Computed values

Task: estimate the revPBE result for Ti4CoIrNi2Si4 (Pm, monoclinic) (remark: doubtful: it includes the strain energy of another functional's geometry).
Answer: energy relative to the composition-weighted average of Ti2IrNiSi2 and Ti2CoNiSi2 in their P21/m forms 0.570 meV atom⁻¹